{"formula": "LiLa₂FeO₆", "sg": "R3̄", "case": "Pt_Li, 1/4 substitution", "xc": "HSE06", "remark": "not the ground state", "ΔE_sub [eV]": 0.64}
{"formula": "γ′-trinickel aluminide", "sg": "Pm3̄m", "case": "Cu_Al, 1/8 substitution", "xc": "r²SCAN+rVV10", "ΔE_sub [eV]": 2.11}
{"formula": "L12-ordered Fe₃Pt", "case": "Ru_Pt, 1/8 substitution", "xc": "BEEF-vdW", "ΔE_sub [eV]": 1.37}
{"formula": "CaMgCu", "sg": "Pbcm", "case": "Al_Mg, 1/8 substitution", "xc": "r2SCAN", "ΔE_sub [eV]": -0.53}
{"formula": "Zr₅ZnSn₃", "sg": "P6₃/mcm", "case": "Ga_Zn, 1/4 substitution", "xc": "r2SCAN", "ΔE_sub [eV]": -0.84}
{"formula": "CsCl-type rhodium aluminide", "case": "Sb_Al, 1/16 substitution", "xc": "HSE06", "ΔE_sub [eV]": 3.42}
{"formula": "AgAlTe2", "sg": "I-42d", "case": "Cl substituting for Te, 1 in 16", "xc": "MACE-MPA-0 (machine-learned potential)", "ΔE_sub [eV]": -0.27}
{"formula": "barium bismuthate", "sg": "P1̄", "case": "Te_Bi (site 2 of 2), 1/6 substitution", "xc": "PBEsol", "ΔE_sub [eV]": -1.06}
{"formula": "SrCa7", "sg": "Fm-3m", "case": "Ba substituting for Sr, 1 in 4", "xc": "HSE06", "ΔE_sub [eV]": 0.14}
{"formula": "ScAgV₂O₇", "sg": "C2", "case": "W_V, 1/6 substitution", "xc": "PBEsol", "ΔE_sub [eV]": 1.81}
{"formula": "YPdAs", "sg": "P31m", "case": "Al_As (next to 3 Pd and 6 Y), 1/9 substitution", "xc": "r2SCAN", "remark": "doubtful", "ΔE_sub [eV]": 2.31}
{"formula": "NiBiTe", "sg": "Pmn2₁", "case": "Cu_Ni, 1/8 substitution", "xc": "MACE-MPA-0 (machine-learned potential)", "ΔE_sub [eV]": 0.53}
{"formula": "Au₄Ga₃Sb₃", "sg": "P3m1", "case": "Ag_Au (site 3 of 4), 1/12 substitution", "xc": "HSE06", "ΔE_sub [eV]": 0.63}
{"formula": "IGZO", "sg": "R3m", "case": "Sc_Zn, 1/4 substitution", "xc": "MACE-MPA-0 (machine-learned potential)", "ΔE_sub [eV]": -4.35}
{"formula": "Ti₄VGa₃", "sg": "I4/mmm", "case": "Cd_Ga (8-fold site), 1/12 substitution", "xc": "HSE06", "remark": "doubtful: it includes the strain energy of another functional's geometry", "ΔE_sub [eV]": 1.94}
{"formula": "Na₂GaI₃", "sg": "Immm", "case": "Br_I (site 2 of 2), 1/27 substitution", "xc": "HSE06", "ΔE_sub [eV]": -0.47}